According to rev-vdW-DF2, adsorbed CH$_{3}$C(CH)CH$_{2}$ on Ru(10$\bar{1}$5) has a minimum bond length from adsorbed-species carbon to surface ruthenium of 2.06 angstrom, a minimum bond length from adsorbed-species hydrogen to surface ruthenium of 1.99 angstrom, a length of the longest C-C bond within the adsorbed species of 1.51 angstrom and a C-H bond length of the adsorbed species of 1.15 angstrom.